{"formula": "Co5Cu", "sg": "P-62m", "case": "+2.4% uniaxial deformation along [1-100]", "xc": "vdW-DF2", "magnetic moment [μ_B/atom]": 1.33}
{"formula": "TiSi3O8", "sg": "P3m1", "xc": "GLLB-SC", "computed E_g (direct) [eV]": 6.880}
{"formula": "Zr2Ti2NbN5", "sg": "Immm", "case": "under biaxial strain of +1.5% in the (100) plane", "xc": "vdW-DF-cx", "DOS within ~0.2 eV of E_F [states/eV per atom]": 0.395, "average in-plane stress (σ_xx + σ_yy)/2 (tensile > 0) [GPa]": 7.713}
{"formula": "RuCo5", "sg": "C2/m", "case": "under biaxial strain of -3% in the (100) plane", "xc": "LDA (VWN)", "DOS within ~0.2 eV of E_F [states/eV per atom]": 1.590, "spin polarization around the Fermi energy [%]": -10.11, "maximum atom-resolved spin moment [μB]": 1.302}
{"formula": "SiSn", "sg": "P3m1", "xc": "MACE-MPA-0 (machine-learned potential)", "mean atomic volume [A^3/atom]": 27.3}
{"formula": "In7AlP2As6", "sg": "Pm", "xc": "DFT-PBE", "mean atomic volume [A^3/atom]": 28.0}
{"formula": "FeVO2F4", "sg": "P31", "xc": "PBE+U", "a [Å]": 5.321, "c-axis lattice parameter [Å]": 13.27}
{"formula": "ZrCrN2", "sg": "P-6m2", "case": "fixed ZrWN2 cell", "xc": "MS2", "magnetic moment [μ_B/atom]": 0.74}
{"formula": "Ta5NbN6", "sg": "Cm", "xc": "DFT-PBEsol", "mean atomic volume [A^3/atom]": 11.2}
{"formula": "KLaCr2O6", "sg": "P4/mmm", "case": "at a pressure of 2 GPa", "xc": "PET-OMat-S (machine-learned potential)", "lowest q = 0 optical phonon frequency ν_opt (minus sign if imaginary) [cm-1]": 105.4}
{"formula": "altaite (PbTe)", "xc": "DFT-PBE", "formation enthalpy [eV/atom]": -0.41, "expt.": "formation enthalpy = -70.7 kJ/mol (298 K)"}
{"formula": "Sn4Ge2SeTe5", "sg": "P3m1", "case": "under biaxial strain of +1.5% in the (0001) plane", "xc": "DFT-PBEsol", "E(ε) − E(0) [meV/atom]": 2.956, "average in-plane stress (σ_xx + σ_yy)/2 (tensile > 0) [GPa]": 1.090}